DFT results

When MnBO₃ (No. 15) is calculated with hybrid DFT (HSE06), the size of the largest magnetic moment inside any manganese atomic sphere is 3.39 μB.
We ran hybrid DFT (HSE06) on CrPO₄·H₂O (No. 15) and found that its size of the largest magnetic moment inside any chromium atomic sphere is 2.42 μB.
We ran hybrid DFT (HSE06) on Ba₃Fe₂PtO₉ (No. 186) and found that its size of the largest magnetic moment inside any iron atomic sphere is 3.86 μB, its size of the largest magnetic moment inside any oxygen atomic sphere is 0.13 μB and its size of the largest magnetic moment inside any platinum atomic sphere is 0.11 μB.
We ran hybrid DFT (HSE06) on Rb₃Mn₄F₁₂ (No. 229) and found that its size of the largest magnetic moment inside any manganese atomic sphere is 4.11 μB.